Simulation summary

With DFT (r2SCAN), we obtain for TlTaV₂O₈ in Pnma, No. 62 an energy separation ΔE to the next valence band of 0.00 eV.